Calculated properties

CCSD(T)//ωB97X-D3(BJ) gives the gas-phase ion-pair formation e⁻ + La(vinyl)3 → La(vinyl)2⁺ + C2H3⁻ + e⁻ (remark: not checked against measurements) a thermochemical threshold energy at 0 K of 7.50 eV.
B2GP-PLYP-D3(BJ)//ωB97X-D3(BJ) predicts that gas-phase DEA to AsCl2(hmds) forming AsCl2⁻ + hmds (hmds: bis(trimethylsilyl)amido) (remark: not checked against measurements; a ground state's spin is unsure) has a thermochemical threshold energy at 0 K of 1.63 eV.
CCSD(T)//ωB97X-D3(BJ) gives the gas-phase dissociative electron attachment e⁻ + ScPhCl2 → ScCl2⁻ + Ph (remark: not checked against measurements; spin-contaminated) a thermochemical threshold energy at 0 K of 2.13 eV.
B2GP-PLYP-D3(BJ)//ωB97X-D3(BJ) predicts that the gas-phase dissociative ionization e⁻ + Zr(tBu)(OMe)3 → Zr(tBu)(OMe)2 + OCH3⁺ (rearranged) + 2 e⁻ (remark: not checked against measurements) has a thermochemical threshold energy at 0 K of 12.35 eV.
r2SCAN-D4//ωB97X-D3(BJ) predicts that the gas-phase ion-pair formation e⁻ + AsH(OiPr)2 → AsH(OiPr)⁻ + OiPr⁺ (rearranged) + e⁻ (remark: not checked against measurements) has a thermochemical threshold energy at 0 K of 7.66 eV.
PBE0-D3(BJ)//ωB97X-D3(BJ) gives the gas-phase dissociative electron attachment e⁻ + AlMe2(iPr-amd) → AlMe2 + iPr-amd⁻ (iPr-amd: N,N'-diisopropylacetamidinato) (remark: not checked against measurements) a thermochemical threshold energy at 0 K of 3.29 eV.
CCSD(T)//ωB97X-D3(BJ) predicts that the gas-phase ion-pair formation e⁻ + SbH2(OSiMe3) → SbH2⁻ + OSiMe3⁺ (rearranged) + e⁻ (remark: not checked against measurements) has a thermochemical threshold energy at 0 K of 8.19 eV.
B2GP-PLYP-D3(BJ)//ωB97X-D3(BJ) gives the gas-phase dissociative electron attachment e⁻ + Co(acac)(C4H6) → Co(C4H6) + acac⁻ (acac: acetylacetonato, ligand: butadiene) (remark: not checked against measurements; a ground state's spin is unsure) a thermochemical threshold energy at 0 K of 1.64 eV.
r2SCAN-D4//ωB97X-D3(BJ) predicts that the gas-phase dissociative ionization e⁻ + SeH(hmds) → Se(hmds)⁺ + H + 2 e⁻ (hmds: bis(trimethylsilyl)amido) (remark: not checked against measurements; a ground state's spin is unsure) has a thermochemical threshold energy at 0 K of 9.98 eV.
PBE0-D3(BJ)//ωB97X-D3(BJ) predicts that non-attaching electron-impact ion-pair formation W(CO)5(thf) → W(CO)5⁻ + THF⁺ in the gas phase (thf: tetrahydrofuran) (remark: not checked against measurements) has a thermochemical threshold energy at 0 K of 8.06 eV.
B2GP-PLYP-D3(BJ)//ωB97X-D3(BJ) predicts that the gas-phase dissociative electron attachment e⁻ + La(NMe2)2(OH) → La(NMe2)2⁻ + OH (remark: not checked against measurements) has a thermochemical threshold energy at 0 K of 4.57 eV.
ωB97M-V//ωB97X-D3(BJ) predicts that the gas-phase dissociative electron attachment e⁻ + NiF(iPr-amd) → NiF + iPr-amd⁻ (iPr-amd: N,N'-diisopropylacetamidinato) (remark: not checked against measurements) has a thermochemical threshold energy at 0 K of 1.95 eV.
r2SCAN-D4//ωB97X-D3(BJ) gives the gas-phase dissociative electron attachment e⁻ + GaCl2(hmds) → GaCl(hmds)⁻ + Cl (hmds: bis(trimethylsilyl)amido) (remark: not checked against measurements) a thermochemical threshold energy at 0 K of 1.78 eV.
ωB97M-V//ωB97X-D3(BJ) gives the gas-phase ion-pair formation e⁻ + CoCp(CO)(py) → CoCp(py)⁻ + CO⁺ + e⁻ (py: pyridine) (remark: not checked against measurements; the double hybrid and the other functionals disagree; a ground state's spin is unsure; spin-contaminated) a thermochemical threshold energy at 0 K of 14.60 eV.
ωB97M-V//ωB97X-D3(BJ) gives the gas-phase dissociative electron attachment e⁻ + PdH(hfac) → Pd(hfac) + H⁻ (hfac: hexafluoroacetylacetonato) (remark: not checked against measurements) a thermochemical threshold energy at 0 K of 1.30 eV.
B2GP-PLYP-D3(BJ)//ωB97X-D3(BJ) predicts that the gas-phase dissociative ionization e⁻ + SeMe(NEt2) → Se(NEt2) + CH3⁺ + 2 e⁻ (remark: not checked against measurements) has a thermochemical threshold energy at 0 K of 11.86 eV.
PBE0-D3(BJ)//ωB97X-D3(BJ) predicts that the gas-phase ion-pair formation e⁻ + Ti(C5Me5)H3 → Ti(C5Me5)H2⁺ + H⁻ + e⁻ (remark: not checked against measurements) has a thermochemical threshold energy at 0 K of 8.14 eV.
PBE0-D3(BJ)//ωB97X-D3(BJ) gives the gas-phase dissociative electron attachment e⁻ + Co(CO)2(NO)(NMe3) → Co(CO)2(NMe3) + NO⁻ (remark: not checked against measurements) a thermochemical threshold energy at 0 K of 1.82 eV.
ωB97M-V//ωB97X-D3(BJ) predicts that the gas-phase ion-pair formation e⁻ + Mo(acac)3 → Mo(acac)2⁺ + acac⁻ + e⁻ (acac: acetylacetonato) (remark: not checked against measurements) has a thermochemical threshold energy at 0 K of 7.30 eV.
ωB97M-V//ωB97X-D3(BJ) predicts that the gas-phase dissociative ionization e⁻ + MnCp(CO)(CNMe) → MnCp(CO)⁺ + CNMe + 2 e⁻ (CNMe: methyl isocyanide) (remark: not checked against measurements; a ground state's spin is unsure) has a thermochemical threshold energy at 0 K of 7.14 eV.
PBE0-D3(BJ)//ωB97X-D3(BJ) gives the gas-phase dissociative ionization e⁻ + AsMe2(SiMe3) → AsMe(SiMe3) + CH3⁺ + 2 e⁻ (remark: not checked against measurements) a thermochemical threshold energy at 0 K of 12.62 eV.
ωB97M-V//ωB97X-D3(BJ) predicts that the gas-phase dissociative ionization e⁻ + LaCl2(NEt2) → LaCl(NEt2)⁺ (rearranged) + Cl + 2 e⁻ (remark: not checked against measurements) has a thermochemical threshold energy at 0 K of 10.36 eV.
ωB97M-V//ωB97X-D3(BJ) gives the gas-phase dissociative electron attachment e⁻ + Y(OH)(OiPr)2 → Y(OiPr)2 + OH⁻ (remark: not checked against measurements) a thermochemical threshold energy at 0 K of 3.62 eV.
r2SCAN-D4//ωB97X-D3(BJ) predicts that the gas-phase dissociative electron attachment e⁻ + NbCl5(OMe2) → NbCl4(OMe2)⁻ + Cl (remark: not checked against measurements) has a thermochemical threshold energy at 0 K of 1.04 eV.
CCSD(T)//ωB97X-D3(BJ) gives the gas-phase dissociative ionization e⁻ + GeCl3(OMe) → GeCl3 + OCH3⁺ (rearranged) + 2 e⁻ (remark: not checked against measurements) a thermochemical threshold energy at 0 K of 10.96 eV.
ωB97M-V//ωB97X-D3(BJ) predicts that the gas-phase dissociative electron attachment e⁻ + Y(NMe2)2(OH) → Y(NMe2)(OH) + NMe2⁻ (remark: not checked against measurements) has a thermochemical threshold energy at 0 K of 3.07 eV.
r2SCAN-D4//ωB97X-D3(BJ) gives the gas-phase ion-pair formation e⁻ + Ni(vtms)(CO)3 → Ni(CO)3⁻ + SiMe3(vinyl)⁺ + e⁻ (vtms: vinyltrimethylsilane) (remark: not checked against measurements; the double hybrid and the other functionals disagree) a thermochemical threshold energy at 0 K of 8.29 eV.
PBE0-D3(BJ)//ωB97X-D3(BJ) predicts that the gas-phase dissociative electron attachment e⁻ + MgCp(CF3) → Mg(CF3) + Cp⁻ (remark: not checked against measurements) has a thermochemical threshold energy at 0 K of 1.77 eV.
ωB97M-V//ωB97X-D3(BJ) predicts that the gas-phase ion-pair formation e⁻ + NbCl4(NHtBu) → NbCl3(NHtBu)⁺ + Cl⁻ + e⁻ (remark: not checked against measurements) has a thermochemical threshold energy at 0 K of 6.38 eV.
ωB97M-V//ωB97X-D3(BJ) gives the gas-phase dissociative ionization e⁻ + SeMePh → SePh⁺ + CH3 + 2 e⁻ (remark: not checked against measurements) a thermochemical threshold energy at 0 K of 10.72 eV.
CCSD(T)//ωB97X-D3(BJ) gives dissociative electron attachment to gas-phase SbH2(NiPr2) producing SbH2⁻ and NiPr2 (remark: not checked against measurements) a thermochemical threshold energy at 0 K of 0.66 eV.
r2SCAN-D4//ωB97X-D3(BJ) gives the gas-phase dissociative ionization e⁻ + PdCp2 → PdCp⁺ + Cp + 2 e⁻ (remark: not checked against measurements; a ground state's spin is unsure) a thermochemical threshold energy at 0 K of 9.43 eV.